Ba2Zr7O16 (R-3) by DFT-r2SCAN => Ba 5p electron count per atom (filled states) 5.9, occupied Ba 5p band centre relative to the VBM -9.86 eV, Zr 4d electron count per atom (filled states) 1.7, occupied Zr 4d band centre relative to the VBM -2.87 eV, O 2p electron count per atom (filled states) 5.0, occupied O 2p band centre relative to the VBM -1.87 eV